PbFe₃Si₂ (space group P6̄m2) / MACE-MPA-0 (machine-learned potential) / atomic volume: 15.7 Å3/atom
CdSr₂O₂ClBr (space group I4mm), in the Sr₂ZnO₂ClBr lattice / PBEsol / calculated band gap Eg: 0.70 eV
FePbO₃ (space group Pm3̄m) / MS-B86bl / atomic volume: 11.7 Å3/atom
PdNiRh₄La₂B₂ (space group I4/mmm) / WC / density of states within about 0.2 eV of the Fermi energy: 0.165 states/eV per atom
La₂SrS₂F₄ (space group I4/mmm), biaxially strained by +0.5% in the (001) plane / evGW@r2SCAN / calculated smallest direct gap: 4.463 eV
VTi₂C₃ (space group P4/mmm) / PBEsol / bulk resistivity at room temperature: 46.9 μΩ cm
Ba4RhAsBrCl (space group P2/m), +2% uniaxial strain along [010], other dimensions held / PBEsol0 / calculated smallest direct gap: 2.084 eV
RhYTe (space group F4̄3m), (111)-plane biaxial strain: -2.4%, cell clamped out of plane / PET-MAD-S 1.6 (machine-learned potential) / strain energy: 20.73 meV per atom / average of the two in-plane principal stresses (tension taken as positive): -6.483 GPa